With HSE12s, we obtain for cobalt phosphosulphide (CoPS) in Pca2_1 (remark: doubtful) a directional harmonic mean hole mass ⟨1/m_h*⟩⁻¹ of 0.358 m_0.

With DFT (LDA), we obtain for the (010) surface of CdMg2Te3 in Cc (20.5-Å-thick slab) a calculated lowest direct bandgap of 1.784 eV.

With DFT (LDA), we obtain for the (110) surface of ZnBa2 in I4/mmm (11.5-Å-thick slab) (remark: doubtful: it includes the strain energy of another functional's geometry) a surface formation energy of 0.66 J m⁻².

With DFT-PBEsol, we obtain for Al4Ni5Sc in P4/mmm a D(E) averaged from about 0.2 eV below to about 0.2 eV above E_F of 0.490 states/eV per atom, a modulus of rigidity (Hill average) of 61.41 GPa, a Young's modulus (Voigt–Reuss–Hill average) of 163.1 GPa, a C11 of 185.8 GPa, a C12 of 139.4 GPa and a C13 of 139.1 GPa.

With DFT-PBEsol, we obtain for Zn substituting for Ga (site 3 of 3) in Ga5Al2As7 in Imm2 (1 in 10) a ΔE_sub of 0.77 eV.

Calculations on the (001) surface of ScSbO4 in P2_1/c (7.9-Å-thick slab) with DFT (r2SCAN) yield an ionization potential of 7.03 eV.

Calculations on the (010) surface of In2Ga2N3As in Cm (3.4 Å film) with DFT-PBEsol yield a surface formation energy of 0.51 J m⁻².

With optB86b-vdW, we obtain for ordered In0.625Al0.375As0.25Sb0.75 in Pm a calculated occupied-unoccupied gap of 0.050 eV.

With DFT-PBEsol, we obtain for a neutral vacancy on the O sublattice (next to 1 Ru) in FeRuSr4O8 in Cmmm (cell size N_atoms = 28) (remark: doubtful) a D(E) averaged from about 0.4 eV below to about 0.4 eV above E_F of 0.448 states/eV per atom, a spin polarisation near the Fermi level of -19.94 %, a M_tot per cell of 4.935 μB and a maximum local spin moment of 2.486 μB.

With DFT-PBEsol, we obtain for the (001) surface of Cu4Ni3Hf2 in C2/m (18.1-Å-thick slab) a D(E) averaged from about 0.2 eV below to about 0.2 eV above E_F of 0.519 states/eV per atom.

With HISS, we obtain for the (11-20) surface of 2H-YCuO2 in P63/mmc (7.0 Å film) an ionization potential of 5.33 eV.

Calculations on a neutral Cu interstitial in CsBiO2 in C2/c (32-atom cell) with DFT (LDA) yield a M_tot per cell of 1 μB and a maximum local spin moment of 0.552 μB.

Calculations on a thin film exposing the (001) face of CdNaRbO2 (~7 Å thick, indexed on the ordered crystal's axes, outermost Rb replaced by Cs) with DFT (r2SCAN) yield an EA of 1.81 eV.

With hybrid DFT (HSE06), we obtain for a Rh substitutional on Se (site 1 of 2) in epsilon-indium(II) selenide (site fraction 1/16) (remark: doubtful) a M_tot per cell of 0.500 μB and a maximum local spin moment of 0.039 μB.

Calculations on a neutral vacancy on the S sublattice (site 1 of 3) in a sheet of ordered HfS1.5Te0.5 (cell size N_atoms = 36) with optB88-vdW (remark: doubtful) yield a workfunction of 4.78 eV.

Calculations on neutral antisite Ni on the Cl sublattice in RhNiKCl6 in P312 (supercell size: 27 atoms, reference: pure elements) with WC (remark: doubtful: it includes the strain energy of another functional's geometry) yield a defect formation enthalpy ΔH_f of 4.21 eV.

Calculations on Rh substituting for Ge in Ge in P-3m1 (1 in 36) with AM05 (remark: doubtful) yield a M_tot per cell of 0.228 μB and a maximum local spin moment of 0.054 μB.

With rev-vdW-DF2, we obtain for the (010) surface of Ge3SSeTe in Cm (7.9-Å-thick slab) a calculated lowest direct bandgap of 0.899 eV.

With r2SCAN+rVV10, we obtain for TlAsTe2 in R3m a volume per atom of 30.4 Å³/atom.

With DFT (r2SCAN), we obtain for Yb2Pd5Pt in I4/mmm a D(E) averaged from about 0.4 eV below to about 0.4 eV above E_F of 4.425 states/eV per atom, a modulus of rigidity (Hill average) of 48.89 GPa, a Young's modulus (Voigt–Reuss–Hill average) of 131.1 GPa, an energy of mixing ΔE_mix (reference states: YbPt3 and YbPd3, both in space group Pm-3m) of -6.672 meV per atom, a VRH Poisson's ratio of 0.341 and a v_L (polycrystal) of 3.922 km/s.

Calculations on a free-standing 2D crystal of bismuth selenide bromide (BiSeBr) in P3m1 (2-layer slab) with HSE06+BSE yield a ground-state direct-exciton binding energy of 0.356 eV and a lowest dipole-allowed exciton energy of 1.800 eV.

With hybrid DFT (HSE06), we obtain for the (001) surface of calcium orthosilicate (Ca2SiO4) in C2/c (14.9-Å-thick slab) a calculated band gap E_g of 5.55 eV.

With vdW-DF3-opt2, we obtain for Mg8SbAs3N2 in Amm2 a D(E) averaged from about 0.4 eV below to about 0.4 eV above E_F of 0.444 states/eV per atom.

With r2SCAN+SOC, we obtain for the (010) surface of Ir2Al8Ge in C2/m (7.1 Å film) a D(E) averaged from about 0.2 eV below to about 0.2 eV above E_F of 0.370 states/eV per atom.